hybrid DFT (HSE06) run on diamond cubic elemental silicon (space group #227), silicon self-interstitial (Si_i), charge -1, spin 1/2, about C2v symmetry, nucleus: Si with 4 Si at 2.34 to 2.35 Å, 3.98 Å from the atom with the most spin, mean of 4 alike (remark: probably depends on the cell's size; sensitive to the k-mesh) finished: N↑ − N↓ in the atom's Voronoi cell = 0.010 electrons, PAW-sphere s spin population of the atom = 0.004 electrons, PAW-sphere p spin population of the atom = 0.001 electrons
hybrid DFT (HSE06) run on beta-trisilicon tetranitride, gold on the silicon site (Au_Si), charge -2, spin 1/2, about C1 symmetry, nucleus: Au with 4 N at 2.04 to 2.16 Å, part of the defect and with the most spin finished: N↑ − N↓ in the atom's Voronoi cell = 0.481 electrons, PAW-sphere p spin population of the atom = 0.040 electrons, d contribution to the site's PAW-sphere spin magnetisation = 0.396 electrons
PBEsol on HSE06 geometries run on quartz (silicon(IV) oxide) (space group #154), defect pair of a silicon vacancy and an interstitial hydrogen atom (V_Si–H_i), charge +1, spin 1, about C1 symmetry, nucleus: Si with 4 O at 1.61 to 1.62 Å, 3.29 Å from the atom with the most spin finished: N↑ − N↓ in the atom's Voronoi cell = 0.000 electrons
DD-PBE0 on HSE06 geometries run on baddeleyite-type hafnium(IV) oxide, hafnium vacancy (V_Hf), charge +1, spin 1/2, about C1 symmetry, nucleus: Hf with 7 O at 2.04 to 2.22 Å, 2.22 Å from the atom with the most spin (remark: a lower, rearranged state exists; the state is in doubt) finished: N↑ − N↓ in the atom's Voronoi cell = -0.006 electrons
r²SCAN on HSE06 geometries run on 4H-carborundum (space group #186), defect pair of nitrogen on the carbon site and a silicon vacancy (N_C–V_Si), 4H polytype, charge 0, spin 3/2, on the hexagonal site of C and the quasi-cubic site of Si, about Cs symmetry, nucleus: C with 4 Si at 1.88 to 1.90 Å, 2.92 Å from the atom with the most spin, mean of 3 alike (remark: a state with opposed spins is lower; not HSE06's ground state) finished: N↑ − N↓ in the atom's Voronoi cell = 0.047 electrons